Simulation summary

compound	space group	method	bulk modulus B [GPa]
A15 Ta3Ge	Pm-3n	PBEsol	204